* La2Co (space group Pnma): DFT (r2SCAN) resistivity times mean free path along worst axis 24.3 ×10⁻¹⁶ Ω m²